Computed values

Compound & Method & Shortest adsorbate-surface Ru-Ru bond length [Å] & Smallest bond length between C of the adsorbate and Ru of the surface [Å] & Longest ruthenium-carbon bond length in the adsorbate [Å] & Longest C-C bond length in the adsorbate [Å] \\
\hline
Ru(C$_{6}$H$_{6}$)* on Ru(10-15) & rev-vdW-DF2 & 2.46 & 2.24 & 2.26 & 1.46 \\